compound & space group & system & method & cell volume per atom [Å³ per atom] \\
\hline
C$_2$N$_2$Te & Cmce, #64 & - & rVV10 & 21.8 \\
Sr2HfTiO6 & P4/mmm & at 5 GPa & GGA-PBEsol & 12.5 \\